B2GP-PLYP-D3(BJ)//ωB97X-D3(BJ) run on the gas-phase dissociative ionization e⁻ + Ni(MeCp) → Ni + MeCp⁺ + 2 e⁻ (remark: not checked against measurements; a ground state's spin is unsure) finished: 0 K thermochemical threshold energy = 10.63 eV
collision-limit rate theory on PW6B95-D3(BJ)//ωB97X-D3(BJ) run on metathesis reaction CuI + BH3 → CuH + BH2I in the gas phase (remark: not checked against measurements; no saddle was found, and the real rate may be far lower; one step's saddle wasn't found in DFT) finished: decadic logarithm of an upper limit on the reaction rate constant in cm³ per molecule per second at 100 °C in the high-pressure limit = -21.6, decadic logarithm of an upper limit on the reaction rate constant in cm³ per molecule per second at 200 °C in the high-pressure limit = -18.9, decadic logarithm of an upper limit on the reaction rate constant in cm³ per molecule per second at 300 °C in the high-pressure limit = -17.2, decadic logarithm of an upper limit on the reaction rate constant in cm³ per molecule per second at 400 °C in the high-pressure limit = -15.9
ωB97M-V/SMD//B3LYP-D4 with no outer waters run on aqueous-phase [MnCl2(H2O)4], octahedral, sextet finished: partial charge on Mn from IAO population analysis = 1.37 e, average intrinsic atomic orbital (IAO) charge per Cl ligand = -0.82 e, mean IAO partial charge on the H₂O ligands = 0.07 e, q_IAO(most positive H) = 0.427 e, spin density condensed to the manganese atom = 4.79
ωB97M-V/SMD//B3LYP-D4 run on aqueous cleavage of the Zn-O bond of Zn(OH)(H2O)2-OZn(OH)(H2O)2 (a cluster model of an oxide of In, Ga, Zn or Sn, such as IGZO or ITO) by HF2⁻ with NH4⁺, 3 further explicit waters, etchant at 1 mol/L, its parts already together, a path on which the metal first binds the new group (remark: this method missed its lab check; the metal has fewer neighbors than in many solids, so may react far more easily than its film; the metal may hold too few waters; ωB97M-V's barriers on metals are below measured ones; forms with a further bridge, which can be much lower, were left out) finished: ΔE‡_elec(gas) contribution to ΔG‡ (25 °C) = 33.6 kJ/mol, continuum solvation component of the Gibbs free energy barrier at 25 °C = 2.6 kJ/mol, vibrational zero-point term in the activation Gibbs energy at T = 25 °C = -0.9 kJ/mol, thermal correction to ΔH‡ at 25 °C (ZPE not included) = -2.5 kJ/mol, −TΔS‡ at 25 °C = 5.2 kJ/mol
r2SCAN run on Ti5Si3 (P6_3/mcm), Li_i finished: local magnetic moment on Li = 0.0 μ_B, trace of the relaxation volume tensor = 11.4 Å3, minimum Li-Ti distance = 2.38 Å, minimum Li-Si distance = 3.03 Å
r2SCAN run on W (Im-3m), Fe on W's site at the top of the slip by 1/2[11-1] on (112) finished: iron Bader net charge at the nearest site to the fault plane = -0.03 e, shortest interatomic distance from Fe at the site adjacent to the fault plane (closest site) = 2.647 Å, Bader charge of Fe far from the fault = 0.11 e, nearest-neighbor distance of Fe far from the fault = 2.729 Å, V_rel (far from the fault) = -3.0 Å3
HSE06 run on alpha-quartz SiO2 (P3221), Al on Si's site next to As on Si's site, charge +1, spin 1/2, about C1 symmetry, nucleus: As with 4 O at 1.65 to 1.68 Å, part of the defect, 4.05 Å from the atom with the most spin (remark: HSE06, which gave the structure, may spread the hole too far; the isotropic part lacks core polarization; in a test radical the isotropic part was over 25% off the all-electron value) finished: ⁷⁵As isotropic hyperfine coupling constant a_iso = -1.31 MHz, ⁷⁵As dipolar hyperfine coupling A_dip (A∥ = A_iso + 2A_dip) = 0.16 MHz
PBEsol ΔSCF on r²SCAN+rVV10 geometries run on NiSi(010) (clean surface, Pnma indexing, b = shortest axis), surface Ni atom (bonded to 4 Si, and to N of the adsorbate; 0.3 Å above the adsorbate-free surface's top heavy atom) beside intact adsorbed N2, coverage 0.89 per nm² (remark: its lab check passed, but had no case like this; the thin slab distorts; the surface is metastable, as it has a lower form) finished: Ni 2p3/2 CLS relative to the substrate component = -0.46 eV
r²SCAN-D4//ωB97X-D3(BJ) run on gas-phase negative ion formation via e⁻ + BF2Br → BF2 + Br⁻ (remark: not checked against measurements) finished: 0 K thermochemical threshold energy = 1.00 eV
r²SCAN ΔSCF run on non-crystalline In-Zn oxide of metal composition In:Zn = 1:3, Zn atom (with a share of the trapped electrons; neighbours O at 2.01, 2.01 and 2.12 Å; nearest metal Zn at 2.44 Å; 4.29 Å from the defect) at interstitial H (charge -1; as a hydroxyl; nearest metals Zn at 2.2 Å, Zn at 2.4 Å, Zn at 2.4 Å, In at 2.6 Å and Zn at 2.7 Å) (remark: not checked against measurements; a learned potential made the glass; it may ionize in a larger cell; metals trap two of the electrons, and in HSE06 such forms are almost never as stable as charge +1; includes a lasting rearrangement of the glass; without the cell's charged background, about 0.2 eV higher per unit of positive charge) finished: Zn 2p core-level binding energy shift relative to the Zn average in the defect-free film = 0.01 eV
r²SCAN+rVV10 run on amorphous Si30B8O72 (borosilicate glass, 4 B : 15 Si), reaction Si-O + H2O → Si-OH + H-O of one molecule with one Si-O bond, at one 1.63 Å bond picked as typical, with the attacked Si bonded to 4 O, and the leaving O to 2 Si at an angle of 124° to the bond (remark: barely checked against measurements; the glass is a bond-switching model; probably about 0.2 eV too low, to judge by coupled cluster on molecules; a higher saddle may lie on the way) finished: ΔE‡ (relative to the separated gas molecule and glass) = 1.24 eV, activation energy relative to the molecule's lowest-energy state next to the bond = 1.85 eV
r2SCAN run on alpha-Al2O3, Sb_Al, net spin 1 μB at charge -3 and 0 μB at charge -4, in a metastable form at charge -4 (remark: one charge is never the lowest (negative U); an unsure charge correction; one charge would lose its carrier to a band; such barriers missed their lab check, and real ones can be far lower) finished: electron capture barrier Eb (classical, CCD, initial charge state q = -3) = 0.43 eV, Marcus activation energy for electron capture by the defect in charge state -3 = 0.41 eV
ωB97M-V//ωB97X-D3(BJ) run on GaF⁺ + OH dissociation channel of isolated GaF(OH)⁺ (remark: not checked against measurements) finished: 0 K dissociation energy = 3.95 eV
LDA run on wurtzite-type GaN with scandium substituted on 8.33% of the cation sites, stress-free, one quasi-random Ga44Sc4N48 cell (remark: not checked against measurements) finished: piezoelectric coupling coefficient kt^2 = 2.8 %
r²SCAN+rVV10 run on antipolar orthorhombic (Pbca) Hf0.5Zr0.5O2 with Gd on 12.5% of the cation sites and Ta on 12.5% of the cation sites, stress-free, one quasi-random Hf12Zr12Gd4Ta4O64 cell finished: effective coordination number (ECN) of Gd = 6.8, average length of bonds to Gd = 2.285 Å, effective coordination number (ECN) of Hf = 6.8, average length of bonds to Hf = 2.139 Å, effective coordination number (ECN) of Zr = 6.8, average length of bonds to Zr = 2.150 Å
r²SCAN+rVV10 run on atomic F adsorbed on fluorinated rutile TiO2(110), with 5.2 terminal F and 5.2 bridging F per nm², coverage 0.87 per nm² (remark: the surface is metastable, as it has a lower form; a bond of the surface opens) finished: shortest bond length between an F atom of the adsorbate and an Ti atom of the surface = 1.74 Å
scalar-relativistic ωB97M-V run on isolated neutral Na–Rh diatomic system, lowest electronic state found, relative to the separate atoms (remark: not checked against measurements) finished: interaction energy at a separation of 1.1 Å = 51.15 eV, interaction energy at a separation of 1.2 Å = 32.03 eV, interaction energy at a separation of 1.3 Å = 20.05 eV, interaction energy at a separation of 1.4 Å = 12.65 eV, interaction energy at a separation of 1.5 Å = 8.095 eV, interaction energy at a separation of 1.6 Å = 5.286 eV
r²SCAN+rVV10 run on freestanding HfO2 membrane with (-101) faces and 8 cation layers, derived from the monoclinic P21/c polymorph, with 3 HCl taken up on each face per 35 Å² cell (remark: not checked against measurements) finished: ⟨q_Bader⟩ of cations in cation layer 1 (surface layer = 1, average of both faces) = 2.60 e, ⟨q_Bader⟩ of cations in cation layer 2 (surface layer = 1, average of both faces) = 2.66 e, ⟨q_Bader⟩ of cations in cation layer 3 (surface layer = 1, average of both faces) = 2.65 e, ⟨q_Bader⟩ of cations in cation layer 4 (surface layer = 1, average of both faces) = 2.65 e
r2SCAN run on non-crystalline Ga-Zn oxide of metal composition Ga:Zn = 5:1, Ga atom (bonded to 5 O; 3.51 Å from the defect) at an O vacancy holding one H (charge +1; as H on metal; the missing O was bonded to 3 Ga; nearest metals Ga at 1.8 Å, Ga at 2.2 Å, Ga at 2.4 Å, Ga at 3.3 Å and Ga at 3.5 Å) (remark: such values missed their lab check; a learned potential made the glass; the sign means little, as η is near 1) finished: nuclear quadrupole coupling constant C_Q of ⁷¹Ga = -8.4 MHz, quadrupolar asymmetry = 0.94
LAK + Boltzmann transport with a constant relaxation time run on Sr3In11 (Immm), r2SCAN structure, axes a < b < c (remark: the same calculation in r2SCAN missed its lab check on Hall coefficients for a constant mean free path; a component's sign depends on the scattering that is assumed) finished: ordinary RH at 295 K (H ∥ a, low-field limit, negative if electron-like) = 4.59 ×10⁻¹⁰ m³/C, ordinary low-field Hall coefficient RH for B ∥ b at 295 K (negative for electrons) = 4.89 ×10⁻¹⁰ m³/C, weak-field ordinary Hall constant at 295 K for a c-axis field (positive if hole-like) = 0.413 ×10⁻¹⁰ m³/C, direction-averaged initial slope dρ_H/dB of the ordinary Hall resistivity at 295 K (negative if electron-like) = 3.30 ×10⁻¹⁰ m³/C
TASK on r²SCAN geometries run on Si3Ge (P-4m2) with Sb on 12.5% of the Ge sites (1.5×10²¹ cm⁻³), ordered alloy, periodic array of neutral dopants, at the undoped r2SCAN lattice, no spin-orbit coupling (remark: not checked against measurements) finished: zone-folding-corrected Fermi velocity ratio vF(doped)/vF(undoped band) = 1.02, band-unfolding weight on the Fermi surface = 97 %, proportion of the band's wavefunction weight on Sb sites at E = EF = 9.4 %, contribution of the replaced host atom to the band at the Fermi surface before doping = 4.5 %
transition-state theory on HSE06-D3(BJ)//r²SCAN+rVV10 run on amorphous Si3N4 surface with 4.3 NH2 nm⁻² and 4.3 NH nm⁻², MoO2Cl2 adsorbed on a full inhibitor layer of pinacolborane (bound by HBpin + H* → BC6H12O2* + H2; 1.7 per nm²), less one molecule per cell,, 1.16 nm² cell (remark: not checked against measurements; one patch of a glass that a learned potential made; the slab has a lower form; with estimated vibrations) finished: Ea(molecular desorption, 400 °C) in the Arrhenius rate law = 1.74 eV, log10 k_des (k_des in s⁻¹) for desorption of the intact molecule at 250 °C = 0.8, log10 k_des (k_des in s⁻¹) for desorption of the intact molecule at 400 °C = 4.5, log10 k_des (k_des in s⁻¹) for desorption of the intact molecule at 550 °C = 6.9
transition-state theory on PBE0-D3(BJ) run on the gas-phase reaction W(NtBu)2(OiPr)2 → W(NtBu)2H(OiPr) + Me2CO (remark: not checked against measurements) finished: base-10 logarithm of the high-pressure limiting rate constant (in s⁻¹) at 200 °C = -4.5, base-10 logarithm of the high-pressure limiting rate constant (in s⁻¹) at 300 °C = -1.3, base-10 logarithm of the high-pressure limiting rate constant (in s⁻¹) at 400 °C = 0.9
harmonic transition-state theory on RPBE//rev-vdW-DF2 run on the reaction Rh(CH2CHCHCH2)(Cp)* → Rh(CH2CHCCH2)(Cp)* + H* on Rh(211) finished: log10 kf(200 °C) in s⁻¹ = 1.8, log10 kf(300 °C) in s⁻¹ = 3.7, log10 kf(400 °C) in s⁻¹ = 5.1, log10 kb (s⁻¹ per site, unit coverages) at 300 °C = -2.9, log10 of the reaction probability per gas-surface collision at 300 °C = -2.6